DFT results

| crystal | symmetry | functional | frequency ω of the strongest infrared-active mode [cm^-1] | integrated intensity of the strongest infrared absorption band [km/mol] | total infrared intensity [km/mol] | frequency of the highest polar LO mode [cm^-1] |
|---|---|---|---|---|---|---|
| Ba<sub>2</sub>SrWO<sub>6</sub> | C2/m, monoclinic | DFT (r2SCAN) | 547 | 1513 | 10329 | 700 |
| HfOSe | P2<sub>1</sub>3, cubic | DFT (r2SCAN) | 470 | 1669 | 2547 | 578 |
| WS<sub>2</sub> | P-6m2, hexagonal | r²SCAN+rVV10 and r²SCAN | 356 | 6.15 | 6.75 | 439 |
| Ge(PO<sub>4</sub>)F | Pnma, orthorhombic | DFT (r2SCAN) | 1069 | 1390 | 5132 | 1224 |
| RbAlF<sub>4</sub> | P4/mmm, tetragonal | DFT (r2SCAN) | 329 | 617 | 1707 | 773 |
| Sr2ScAlS5 | Cmc2_1 | DFT (r2SCAN) | 234 | 662 | 4248 | 522 |
| Rb<sub>2</sub>O<sub>2</sub>H<sub>2</sub>SeCl<sub>4</sub> | Cmc2<sub>1</sub>, orthorhombic | DFT (r2SCAN) | 181 | 672 | 3776 | 3803 |
| monoclinic Cu2SiS3 | Cc | DFT (r2SCAN) | 552 | 489 | 1822 | 581 |